Simulation summary

Formula & System & Method & Remark & Result \\
\hline
α-In2Se3-type monolayer of Ga2SeTe2 (Se-Ga-Te-Ga-Te from the bottom) & the polar form is the one with its fourfold metal below, in the reversed form with its fourfold metal above, on the polar form's lattice & LDA & not checked against measurements & valence band maximum relative to the vacuum above -4.220 eV; conduction band minimum relative to the vacuum above -4.058 eV \\
a bilayer of MoSSe (S-Mo-Se from the bottom) on MoSSe (Se-Mo-S from the bottom) in AbA BcB stacking & at +2% biaxial strain, sites lettered from the bottom, anions in capitals & LDA & not checked against measurements & valence band maximum relative to the vacuum above -4.688 eV; conduction band minimum relative to the vacuum above -4.196 eV \\
bilayer of PtSSe (Se-Pt-S from the bottom) on H-MoTe2 in AbA BcA stacking & sites lettered from the bottom, anions in capitals, strained to a common lattice & r²SCAN+rVV10 & not checked against measurements & valence band maximum relative to the vacuum above (at K) -6.053 eV; share of the valence band maximum on layer 1 from the bottom 100 %; share of the valence band maximum on layer 2 from the bottom 0.00 %; conduction band minimum relative to the vacuum above (at K) -4.950 eV; share of the conduction band minimum on layer 1 from the bottom 100 %; share of the conduction band minimum on layer 2 from the bottom 0.00 % \\
antiparallel bilayer of Bi2SeTe2 in AbCaB CbAcB stacking & sites lettered from the bottom, anions in capitals & optB86b-vdW & not checked against measurements & valence band maximum relative to the vacuum above -5.271 eV; conduction band minimum relative to the vacuum above -4.670 eV \\
bilayer of GaSe-type GaInSe2 (Se-Ga-In-Se from the bottom) in AbbA CaaC stacking & sites lettered from the bottom, anions in capitals & optB86b-vdW & not checked against measurements & valence band maximum relative to the vacuum above -5.932 eV; conduction band minimum relative to the vacuum above -4.934 eV \\
bilayer of MoSiGeN4 (N-Si-N-Mo-N-Ge-N from the bottom) on MoSi2N4 in AbBcBbA CbBaBbC stacking & sites lettered from the bottom, anions in capitals, strained to a common lattice & rev-vdW-DF2 & not checked against measurements & valence band maximum relative to the vacuum above -6.034 eV; conduction band minimum relative to the vacuum above -4.514 eV \\
5-layer stack of H-MoTe2 in AbA CaC BcB CaC AbA stacking & sites lettered from the bottom, anions in capitals & optB86b-vdW & not checked against measurements & valence band maximum relative to the vacuum above -5.022 eV; conduction band minimum relative to the vacuum above -4.186 eV \\
AP-stacked CdI2-type ZnBr2-on-ZrS2 bilayer in the AbC AcB registry & sites lettered from the bottom, anions in capitals, strained to a common lattice & HSE06 on r²SCAN+rVV10 geometries & not checked against measurements & valence band maximum relative to the vacuum above (at Γ) -7.087 eV; share of the valence band maximum on layer 1 from the bottom 100 %; share of the valence band maximum on layer 2 from the bottom 0.00 %; conduction band minimum relative to the vacuum above (at M) -5.001 eV; share of the conduction band minimum on layer 1 from the bottom 100 %; share of the conduction band minimum on layer 2 from the bottom 0.00 % \\
a bilayer of GaSe-type GaInS2 (S-Ga-In-S from the bottom) on PtSe2 in AbC BccB stacking & sites lettered from the bottom, anions in capitals, strained to a common lattice & rev-vdW-DF2 & not checked against measurements & valence band maximum relative to the vacuum above -6.112 eV; conduction band minimum relative to the vacuum above -4.856 eV \\
bilayer of GaSe-type GaInSe2 (Se-In-Ga-Se from the bottom) on ZrSe2 in AbC BaaB stacking & sites lettered from the bottom, anions in capitals, strained to a common lattice & HSE06 on r²SCAN+rVV10 geometries & not checked against measurements & valence band maximum relative to the vacuum above (at Γ) -6.031 eV; share of the valence band maximum on layer 1 from the bottom 97 %; share of the valence band maximum on layer 2 from the bottom 3 %; conduction band minimum relative to the vacuum above (at M) -4.715 eV; share of the conduction band minimum on layer 1 from the bottom 99 %; share of the conduction band minimum on layer 2 from the bottom 1 % \\
single GaSe sheet on a polar monolayer In2Te3 substrate of the α-In2Se3 structure type & 2×2 on √3×√3 cells, rotated by 30°, the polar layer strained to fit, the polar layer's dipole away from GaSe, which lies on its sixfold side & rev-vdW-DF2 & not checked against measurements & valence band maximum relative to the vacuum above -5.595 eV; conduction band minimum relative to the vacuum above -4.951 eV \\
α-In2Se3-type monolayer of In2SSe2 (S-In-Se-In-Se from the bottom) & the polar form is the one with its fourfold metal below, in the reversed form with its fourfold metal above, on the polar form's lattice & HSE06 on r²SCAN+rVV10 geometries & not checked against measurements & valence band maximum relative to the vacuum above (at 0.30 of the way from Γ to M) -5.720 eV; conduction band minimum relative to the vacuum above (at Γ) -3.896 eV \\